Computed values

formula; space group; functional; result
Tl₄Hf₃O₁₂; P1̄, No. 2; r2SCAN; "density 10.22 g/cm³; energy above competing phases 63 meV/atom; cohesive energy 5.39 eV/atom"
Sr8O7(O2); Pmma; r2SCAN; "density 4.92 g/cm³; energy above competing phases 22 meV/atom; cohesive energy 5.15 eV/atom"
CsSc₁₆Te₂₀; P6̄m2, No. 187; r²SCAN+rVV10; "density 4.85 g/cm³; energy above competing phases 48 meV/atom; cohesive energy 4.60 eV/atom; states at Fermi level 0.30 per eV per atom"
Th₂Ta₂C₃; C2/m, No. 12; PBEsol; "density 13.27 g/cm³; energy above competing phases 63 meV/atom; states at Fermi level 0.46 per eV per atom"